crystal	system	method	remark	energy relative to AcB CaB stacking [meV per unit cell]	van der Waals gap (distance between facing atomic planes) [Å]
bilayer of BiTeI (Te-Bi-I from the bottom) on BiTeI (I-Bi-Te from the bottom) midway between AcB CaB and AcB AbC stacking	bottom-up stacking notation, uppercase anions	optB86b-vdW	not checked against measurements; sensitive to the choice of valence shells	30.52	3.222